- BiCa3O3Cl3 [Pnma]: r2SCAN meta-GGA rms atomic displacement of calcium per Cartesian direction at 0 K 0.054 Å, rms atomic displacement of bismuth per Cartesian direction at 0 K 0.033 Å, rms atomic displacement of oxygen per Cartesian direction at 0 K 0.059 Å, rms atomic displacement of chlorine per Cartesian direction at 0 K 0.064 Å
- La2ZnFeO6 [R-3]: r2SCAN+U rms atomic displacement of lanthanum per Cartesian direction at 0 K 0.035 Å, rms atomic displacement of zinc per Cartesian direction at 0 K 0.038 Å, rms atomic displacement of iron per Cartesian direction at 0 K 0.036 Å, rms atomic displacement of oxygen per Cartesian direction at 0 K 0.064 Å
- Hf3N4 [C2/m]: r2SCAN meta-GGA rms atomic displacement of hafnium per Cartesian direction at 0 K 0.027 Å, rms atomic displacement of nitrogen per Cartesian direction at 0 K 0.050 Å
- CaMgNiH4 [P213]: r2SCAN meta-GGA rms atomic displacement of calcium per Cartesian direction at 0 K 0.059 Å, rms atomic displacement of magnesium per Cartesian direction at 0 K 0.058 Å, rms atomic displacement of nickel per Cartesian direction at 0 K 0.044 Å, rms atomic displacement of hydrogen per Cartesian direction at 0 K 0.147 Å
- Be2MgTe3 [Cc]: r2SCAN+rVV10 rms atomic displacement of magnesium per Cartesian direction at 0 K 0.060 Å, rms atomic displacement of beryllium per Cartesian direction at 0 K 0.072 Å, rms atomic displacement of tellurium per Cartesian direction at 0 K 0.039 Å
- NiErSi3 [Cmmm]: r2SCAN meta-GGA rms atomic displacement of erbium per Cartesian direction at 0 K 0.031 Å, rms atomic displacement of nickel per Cartesian direction at 0 K 0.039 Å, rms atomic displacement of silicon per Cartesian direction at 0 K 0.050 Å
- C15 Laves phase Pd2Ba: r2SCAN meta-GGA rms atomic displacement of barium per Cartesian direction at 0 K 0.041 Å, rms atomic displacement of palladium per Cartesian direction at 0 K 0.041 Å
- Y6SbO12 [R-3]: r2SCAN meta-GGA rms atomic displacement of yttrium per Cartesian direction at 0 K 0.036 Å, rms atomic displacement of antimony per Cartesian direction at 0 K 0.028 Å, rms atomic displacement of oxygen per Cartesian direction at 0 K 0.056 Å
- ordered CdTe0.25Se0.75 [P-43m]: r2SCAN+rVV10 rms atomic displacement of cadmium per Cartesian direction at 0 K 0.048 Å, rms atomic displacement of tellurium per Cartesian direction at 0 K 0.042 Å, rms atomic displacement of selenium per Cartesian direction at 0 K 0.046 Å
- La2CuSe4O12 [P2_1/c]: r2SCAN meta-GGA rms atomic displacement of lanthanum per Cartesian direction at 0 K 0.035 Å, rms atomic displacement of copper per Cartesian direction at 0 K 0.047 Å, rms atomic displacement of selenium per Cartesian direction at 0 K 0.042 Å, rms atomic displacement of oxygen per Cartesian direction at 0 K 0.067 Å
- MgBaTe2 [Pnma]: r2SCAN+rVV10 rms atomic displacement of barium per Cartesian direction at 0 K 0.043 Å, rms atomic displacement of magnesium per Cartesian direction at 0 K 0.072 Å, rms atomic displacement of tellurium per Cartesian direction at 0 K 0.042 Å
- TiTa3C4 [Pm-3m]: r2SCAN meta-GGA rms atomic displacement of titanium per Cartesian direction at 0 K 0.038 Å, rms atomic displacement of tantalum per Cartesian direction at 0 K 0.026 Å, rms atomic displacement of carbon per Cartesian direction at 0 K 0.049 Å